ErNaTe2 (space group R-3m) by optB86b-vdW -> density 6.04 g/cm³
ordered Hf0.5Zr0.5Fe2 (space group F-43m) by r2SCAN -> density 9.29 g/cm³, energy above competing phases 2 meV/atom, cohesive energy 5.34 eV/atom, states at Fermi level 0.55 per eV per atom
MoFeO4 (space group I-4m2) by r²SCAN+U -> density 2.26 g/cm³, energy above competing phases 88 meV/atom; vs observed: MoFeO4 (β (MnMoO4 type, monoclinic), C2/m): density = 4.368 g/cm³ (X-ray density)
H3SCl (space group R3m) by r²SCAN+D4 -> density 1.73 g/cm³, energy above competing phases -7 meV/atom
RhMnKS3 (space group R-3m) by r2SCAN -> density 4.01 g/cm³, energy above competing phases 38 meV/atom, cohesive energy 4.06 eV/atom
Cs2NaGaAs2 (space group Ibam) by PBE -> density 4.26 g/cm³, energy above competing phases -37 meV/atom, cohesive energy 2.35 eV/atom
Mg3PoSe2 (space group Cmc21) by r²SCAN+rVV10 -> density 4.17 g/cm³, cohesive energy 3.39 eV/atom
SrTiN2 (space group R-3m) by r2SCAN -> density 5.33 g/cm³
Al2Pm2CaO7 (space group I4/mmm) by r2SCAN -> density 6.09 g/cm³, energy above competing phases 22 meV/atom
RhSeI (space group P3m1) by r²SCAN+rVV10 -> density 7.00 g/cm³, energy above competing phases 73 meV/atom, cohesive energy 3.70 eV/atom
MoAg2O4 (space group Fd-3m) by r²SCAN+rVV10 -> density 6.32 g/cm³, energy above competing phases -17 meV/atom, cohesive energy 4.72 eV/atom; vs observed: density = 6.18 g/cm³
MgSr2P2 (space group Ibam) by LAK -> density 3.25 g/cm³
NeK3Sb (space group Pm-3m) by r2SCAN -> density 2.55 g/cm³, energy above competing phases 226 meV/atom, cohesive energy 1.25 eV/atom
MnBr2 (space group P-3m1) by r²SCAN+rVV10 -> density 4.64 g/cm³, energy above competing phases 31 meV/atom, cohesive energy 3.33 eV/atom; vs observed: MnBr2 (CdI2 type, P-3m1): density = 4.385 g/cm³ (298 K, pycnometry in toluene), cohesive energy = 209.4 kcal/mol
RbAgTe2 (space group I4/mmm) by r²SCAN+rVV10 -> density 5.67 g/cm³, energy above competing phases 16 meV/atom, cohesive energy 2.83 eV/atom, states at Fermi level 0.43 per eV per atom
NiAgF3 (space group R-3c) by r2SCAN -> density 6.16 g/cm³, energy above competing phases -8 meV/atom, cohesive energy 3.86 eV/atom
VK3O4 (space group Pmn2_1) by r2SCAN -> density 2.40 g/cm³, cohesive energy 4.65 eV/atom
LuSbO3 (space group R-3) by PBE -> density 5.49 g/cm³, cohesive energy 5.61 eV/atom
ThPb (space group P213) by r2SCAN -> density 11.54 g/cm³, energy above competing phases 204 meV/atom, cohesive energy 4.66 eV/atom, states at Fermi level 1.04 per eV per atom; vs observed: ThPb (tetragonal, related to α-ThSi2, I41/amd): density = 12.51 g/cm³ (X-ray density, X-ray powder diffraction)
Y2PdBi2 (space group Pn-3m) by PBE -> density 8.03 g/cm³, energy above competing phases 137 meV/atom, cohesive energy 4.23 eV/atom, states at Fermi level 0.20 per eV per atom
KBa(CO3)F (space group P-6m2) by r²SCAN+rVV10 -> density 3.30 g/cm³, energy above competing phases 72 meV/atom, cohesive energy 5.46 eV/atom
NiMgN (space group P4_2/mmc) by PBE -> density 4.39 g/cm³, cohesive energy 4.16 eV/atom, states at Fermi level 0.65 per eV per atom
ZnLiN (space group P6_3/mmc) by r2SCAN -> density 4.40 g/cm³, energy above competing phases 181 meV/atom; vs observed: ZnLiN (antifluorite type, F-43m): density = 4.61 g/cm³
KNaCaSn (space group P-3m1) by r2SCAN -> density 2.52 g/cm³, energy above competing phases 50 meV/atom, cohesive energy 2.17 eV/atom